DFT results

We ran DFT (r2SCAN) on Heᵢ diffusion in NiSi (space group No. 62) (on the way He takes a site of Si and pushes that atom out, at the highest saddle for diffusion in three dimensions, He next to 2 Ni and 1 Si, host Si displaced off the lattice sites) and found that its energy ħω of the lower of the two He modes transverse to the diffusion path (frozen lattice) is 59 meV and its higher He vibrational frequency ħω normal to the jump path in a rigid host lattice is 89 meV.
When HF adsorbed on α-cristobalite SiO2(101) with 4.9 Si-H per nm² (coverage 0.61 per nm², intact) is calculated with rev-vdW-DF2//r2SCAN+rVV10 (remark: not checked against measurements), the E_ads (negative for stable adsorption) is -0.28 eV.
We ran a mean-field microkinetic model on optB88-vdW//rev-vdW-DF2 (worse than guessing on published processes) on the AB-type thermal ALD cycle for Ir on Ir(111) (A = Ir(C5H5)(CO)2, B = N₂O) (doses: 10 Pa for 2 s then 100 Pa for 10 s, with 5 s purges) (remark: this model missed its lab check; the precursor already loosens a ligand as it lands; the model has no sink for the precursor's carbon, so any that stays limits growth; self-limited growth, with solid C favoured) and found that its net Ir growth per cycle at 300 °C is 4.1 atoms/nm².
We ran ωB97M-V//ωB97X-D3(BJ) on gaseous IrCl3Br (name: bromotrichloroiridium) (remark: not checked against measurements) and found that its VDE of the anion is 4.91 eV.
We ran DFT (PBEsol) on Zr2Zn (space group I4/mmm) (r2SCAN structure) (remark: the lattice has imaginary phonons at 295 K in one or more functionals) and found that its (ρ₀λ)_a, constant mean free path is 9.10 ×10⁻¹⁶ Ω m², its c-axis ρ₀λ figure of merit in the constant-mean-free-path approximation is 13.0 ×10⁻¹⁶ Ω m² and its ρ×λ figure of merit (constant mean free path, from the isotropic average of the conductivity tensor) is 10.1 ×10⁻¹⁶ Ω m².
We ran r2SCAN+rVV10 on a C atom (in C2H7NSi; bonded to 3 H and N; one of 2 alike) of reacted SiH3(NMe2) (split into C2H7NSi (on Al and Ru) and 2 × H (on Ru)) on bare RuAl(110) (coverage 1.00 per nm²) (remark: other products may be lower) and found that its shortest C–H bond length is 1.09 Å, its d_max(C–H) is 1.10 Å, its d(C–N) is 1.47 Å and its height z (z = 0 at the top heavy atom of the adsorbate-free surface) is 3.0 Å.
We ran HSE06 on r2SCAN geometries on an O vacancy (charge +1; the missing O was bonded to 2 In and 2 Zn; nearest metals Zn at 2.0 Å, In at 2.0 Å, In at 2.1 Å, Zn at 2.2 Å and Zn at 3.1 Å) in amorphous In-Ga-Zn oxide (In:Ga:Zn = 5:1:6) (remark: not checked against measurements; a learned potential made the glass; it may ionize in a larger cell; this form is never the stable one in HSE06) and found that its rms width of the whole ESR spectrum from In, Ga and H hyperfine coupling is 158.8 mT, its standard deviation of the full EPR spectrum due to In, Ga and H hyperfine splittings excluding the largest-contributing nucleus is 33.7 mT and its participation ratio (PR) of the spin density as a fraction of a roughly 160-atom cell is 0.067.
We ran DFT (r2SCAN) on an O atom (neighbours Ga at 1.90 Å (which has 6 O), Zn at 1.96 Å (5 O), In at 2.02 Å (5 O); 3.18 Å from the defect) at an O vacancy (charge +2; the missing O was bonded to 3 In and 1 Zn; nearest metals In at 2.4 Å, In at 2.6 Å, Zn at 2.6 Å, In at 2.7 Å and In at 3.3 Å) in amorphous multicomponent oxide with In, Ga and Zn cations in a mole ratio of 4:1:1 (remark: not checked against measurements; a learned potential made the glass; without the cell's charged background, about 0.2 eV higher per unit of positive charge; with the core hole its sign may differ) and found that its O 1s binding energy shift without final-state effects, relative to the O average in the defect-free film is -0.37 eV and its initial-state chemical shift of the O 1s XPS binding energy from the same atom's defect-free value is -0.65 eV.
We ran rev-vdW-DF2 on r2SCAN+rVV10 geometries on one Nb atom on free-standing pristine monolayer 1T-HfS2 (remark: not checked against measurements) and found that its energy barrier for passing through the monolayer from the landing site is 2.69 eV.
We ran transition-state theory on optB88-vdW//r2SCAN+rVV10 (no better than guessing on published processes) on the initial uptake of MoCl5 after the inhibitor aniline (100 Pa; a layer with a one-molecule gap in each cell wherever it stays) on clean TiN(100) versus amorphous SiO₂ with a surface OH density of 4.1 per nm² (precursor at 10 Pa) (remark: r2SCAN+rVV10 missed its lab check on sticking probabilities; first steps on ideal surfaces, not a film's selectivity; one patch of a glass that a learned potential made; the slab has a lower form; this approach missed its lab check on selectivity; uptake on SiO2 may be too low; uptake on TiN(100) is rough) and found that its log₁₀ of the uptake-rate ratio of TiN(100) to SiO₂ at 250 °C is 0.0, its log₁₀ of the uptake-rate ratio of TiN(100) to SiO₂ at 400 °C is 0.4 and its log₁₀ of the uptake-rate ratio of TiN(100) to SiO₂ at 550 °C is 1.0.
We ran RPBE//r2SCAN+rVV10 on the reaction N-H* + AlMe3 → N-AlMe2* + CH4 (first ligand exchange) on Si(100)-(2×1) with one Si–NH₂ and one Si–H on every dimer (same-side NH₂ ordering along the row) (1.18 nm² cell) (remark: r2SCAN+rVV10 missed its lab check on barriers) and found that its reaction barrier with respect to the adsorbed initial state is 0.95 eV, its TS energy relative to isolated reactants is 0.65 eV and its reverse activation energy relative to the adsorbed products is 1.33 eV.
When a perovskite cell of 4 SrTiO₃ units with co-substitution of 1 Sr by La and 1 O by N (lowest arrangement found, stress-free, space group P1, pseudocubic axes a ≤ b ≤ c) is calculated with DFT-LDA (remark: the same calculation in r2SCAN+rVV10 missed its lab check; the cell is polar, so this may be a frozen ferroelectric's response; omits the quantum motion that keeps real SrTiO3 non-polar), the soft-mode frequency (E ∥ a) is 100 1/cm, the soft-mode frequency ω_s in the b direction is 138 1/cm, the soft TO mode frequency for E ∥ c is 71 1/cm, the soft-mode dielectric strength normalised to the sum over all polar phonons (E ∥ a) is 0.14, the fraction of the b-axis ionic permittivity due to the soft mode is 0.42 and the Δε_soft/ε_ion along c is 0.21.
We ran DFT (PBEsol) on wurtzite GaN alloyed with Li and Nb at 8.33% and 8.33% of the cation sites, respectively (stress-free, one quasi-random Ga40Li4Nb4N48 cell, lowest unconstrained path found for polarization reversal in 48 formula units) (remark: not checked against measurements) and found that its polarization reversal barrier is 83.3 meV per formula unit.
We ran r2SCAN+rVV10 on a bilayer of H-WSTe (Te-W-S from the bottom) on MoSe2 with its upper layer shifted 7/12 of the cell's long diagonal from AbA AbA stacking (sites lettered from the bottom, anions in capitals, strained to a common lattice, AbA BcB is at 1/3) (remark: not checked against measurements) and found that its total energy minus that of the AbA BcB stacking sequence is 1.27 meV per unit cell, its spacing of the atomic planes bounding the van der Waals gap is 3.514 Å and its potential step ΔV (upper minus lower vacuum) is -1304.3 mV.
We ran DFT (r2SCAN) on an In atom (bonded to 5 O at 2.06 to 2.21 Å) (the highest in coupling of 3 such) in amorphous multicomponent oxide with In, Ga and Zn cations in a mole ratio of 10:1:1 (defect-free, quenched sample 1) (remark: such values missed their lab check, which had only other elements; a learned potential made the glass; the sign means little, as η is near 1) and found that its ¹¹⁵In nuclear quadrupole coupling constant (C_Q) is 258 MHz and its EFG tensor asymmetry is 0.97.
We ran r2SCAN+rVV10 on a Cl atom (bonded to Hf) of intact adsorbed HfCl4 on (2×2)-O_hcp/Ru(0001) at θ_O = 0.25 (coverage 0.99 per nm²) and found that its d(Cl–Hf) is 2.33 Å and its height z (z = 0 at the top heavy atom of the adsorbate-free surface) is 3.6 Å.
When interstitial H near the Si₃N₄/Si(001) interface (0.5 Å into the Si from interface 1, bonded to 1 N at charge +1, bonded to 1 Si at charge -1) is calculated with hybrid DFT (HSE06) (remark: one site in one model; the H stays a proton, with its electrons on the stack's own atoms), the total spin magnetisation in charge state 0 is 1 μB, the minimum bond length at the H atom (H–N bond), charge state 0 is 1.018 Å, the net atomic charge on the H atom from IAO population analysis, charge state 0 is 0.28 e and the maximum on-site spin moment from Hirshfeld partitioning, on Si, charge state 0 is 0.43 μB.
When *CH₃CHCH → *CH₂CHCH + *H on the Hf/N-terminated HfN(100) facet is calculated with optB88-vdW//rev-vdW-DF2 (remark: the same calculation in rev-vdW-DF2 missed its lab check; the program warned about an electronic state), the activation energy from the adsorbed reactant is 1.17 eV.
We ran rev-vdW-DF2//r2SCAN+rVV10 on the reaction ZrCl3* + F* + SiCl4(g) → ZrCl4* + SiFCl3(g) at the added Zr atom (originally bonded to 6 F) on β-ZrF₄(100) slab with one ZrF₄ unit added (1.54 nm² cell) (remark: not checked against measurements; a state may be metastable) and found that its energy of reaction for ligand uptake is -0.11 eV.
We ran r2SCAN-D4//ωB97X-D3(BJ) on the gas-phase ion-pair formation e⁻ + NHMe → CH3⁺ + NH⁻ + e⁻ (parent molecule: methylaminyl radical) (remark: not checked against measurements) and found that its minimum energy thermochemically required for the reaction at 0 K is 13.07 eV.
We ran B2GP-PLYP-D3(BJ)//ωB97X-D3(BJ) on the gas-phase dissociative ionization e⁻ + SeH(OiPr) → Se(OiPr) + H⁺ + 2 e⁻ (remark: not checked against measurements) and found that its minimum energy thermochemically required for the reaction at 0 K is 16.39 eV.
When a free-standing (-111) film of 6 cation layers cut from monoclinic (P21/c) HfO2 (bare, doped with 2 La for Hf and 1 O vacancy per 44 Å² cell, dopants in the middle layers) is calculated with PBEsol on r2SCAN+rVV10 geometries (remark: not checked against measurements), the solution energy (hexagonal La₂O₃ consumed, monoclinic HfO₂ formed) is 0.997 eV per La and the doping-induced change in vacuum-level offset (absolute value) is 0.33 eV.
We ran r2SCAN+rVV10 on Ba-doped polar orthorhombic ZrO₂ (Pca2₁) with Ba on 3.12% of cation sites and charge-compensating vacancies on 1.56% of O sites ((001) film at +3% biaxial strain, one quasi-random Zr31BaO63 cell, uniform polarization reversal with the polar and spacer layers swapping roles) (remark: not checked against measurements) and found that its energy of the switched state relative to the initial state, with the dopant sites unchanged is 14.3 meV per formula unit and its spontaneous polarization P_s (half the switched charge along c) is 34.7 μC/cm2.
When VO(OiPr)3 adsorbed on hydroxylated α-Al2O3(0001), with 15.3 bridging OH per nm² (coverage 0.73 per nm², intact) is calculated with HSE06-D3//r2SCAN+rVV10 (remark: not checked against measurements), the E_ads (negative for stable adsorption) is -1.69 eV.
When an O atom (bonded to 2 In and 1 Ga at 1.88 to 2.12 Å) in InGaZnO₄ (amorphous, low density, 4.75 g/cm³) (defect-free, quenched sample 4) is calculated with DFT (r2SCAN) (remark: such values missed their lab check; a learned potential made the glass), the C_Q (e²qQ/h) of ¹⁷O is 4.94 MHz and the EFG tensor asymmetry is 0.42.
We ran PBEsol on r2SCAN geometries on an added zinc atom in amorphous SiOₓ at x = 1.5 (charge +2, Fermi level at mid-gap, mean over cells' lowest sites) (remark: not checked against measurements; the glass is a bond-switching model) and found that its solution energy referenced to bulk Zn is 3.76 eV and its E_sol vs. isolated Zn atom is 2.18 eV.
When an adsorbed layer of (CH₃)₃CN on Si-terminated TaSi₂(101̄2) (2.04 nm² cell) is calculated with RPBE//rev-vdW-DF2 (remark: not checked against measurements; the surface itself rearranges; a forced packing, past saturation), the mean energy of formation per adspecies at a surface density of 4.4 nm⁻², relative to CH₄(g), NH₃(g) and H₂(g) is 4.91 eV.
We ran HSE06 on r2SCAN+rVV10 geometries on tetragonal (P42/nmc) Hf0.5Zr0.5O2 with Gd on 6.25% of the cation sites and compensating vacancies on 1.56% of the O sites (clamped to the polar phase's (111) plane at -3% biaxial strain, in its own lowest orientation, one quasi-random Hf15Zr15Gd2O63 cell) (remark: not checked against measurements; the tetragonal cell is distorted, and is tetragonal only on average; 4f levels left out) and found that its highest occupied level relative to that of the polar Pca2_1 film, aligned at the anions is -0.04 eV and its CBO with respect to the polar Pca21 film, aligned at the anions is 0.83 eV.
We ran RPBE at r2SCAN's lattice on interstitial C next to interstitial O in 4H-SiC (space group P63mc) (4H polytype, charge +2, Cs symmetry, local vibrational mode: the highest of 6 found about its light atoms, mainly a stretch of C-C) (remark: further local modes may be missing) and found that its harmonic frequency ω is 1494 1/cm.
We ran hybrid DFT (HSE06) on Mg-doped polar orthorhombic Hf₀.₅Zr₀.₅O₂ (Pca2₁) with Mg on 3.12% of cation sites and charge-compensating vacancies on 1.56% of O sites (stress-free, one quasi-random Zr16Hf15MgO63 cell) (remark: not checked against measurements) and found that its polycrystalline bulk modulus in the Hill approximation is 206 GPa and its Hill-averaged shear modulus is 106 GPa.
When the gas-phase dissociative ionization e⁻ + SiH3I → SiH3⁺ + I + 2 e⁻ is calculated with B2GP-PLYP-D3(BJ)//ωB97X-D3(BJ) (remark: not checked against measurements), the minimum energy thermochemically required for the reaction at 0 K is 11.12 eV.
We ran DFT (r2SCAN) on vacant O site near the boundary between non-crystalline Al₂O₃ and non-crystalline InGa₃Zn₂O₈ (2.6 Å into the amorphous InGa3Zn2O8 from interface 1, at a site bonded to 1 Ga + 2 Zn) (remark: one site in one model; shallow levels aren't counted; includes a wider rearrangement of the stack; a lower structure may be missing) and found that its only stable charge state within the gap of amorphous InGa₃Zn₂O₈ is 2 e.